With r²SCAN+rVV10, we obtain for a surface Si atom (bonded to 3 N, and to O of the adsorbate; 1.4 Å below the adsorbate-free surface's top heavy atom) beside reacted butanal (turned into C4H10NO (with NH2 from the slab, on Si)) on (0001) face of beta-Si3N4 bearing 6.0 NH2 and 6.0 NH species per square nanometre (surface coverage 0.67 nm⁻²) (remark: other products may be lower) a smallest bonded Si–N distance of 1.71 Å, a longest Si–N bond length of 1.72 Å and a silicon–oxygen bond distance to the adsorbate of 1.66 Å.